First-principles data

Task: estimate the r2SCAN meta-GGA result for Na2AgSb (#63).
Answer: ρ_calc 4.36 g/cm³, E_compound − E_competing phases -49 meV per atom and cohesive energy 2.34 eV/atom

Q: What does r2SCAN+D4 give for SbCCl9 (R3)?
A: The ρ_calc is 2.31 g/cm³ and the E_compound − E_competing phases is 33 meV per atom.

Task: estimate the r2SCAN+rVV10 result for AgTaSi2Se6 (#163).
Answer: ρ_calc 5.69 g/cm³, E_compound − E_competing phases 106 meV per atom and cohesive energy 4.21 eV/atom

Task: estimate the r2SCAN meta-GGA result for TaNi3 (#139).
Answer: ρ_calc 12.31 g/cm³, E_compound − E_competing phases 40 meV per atom, cohesive energy 5.78 eV/atom and density of states at the Fermi level 0.43 per eV per atom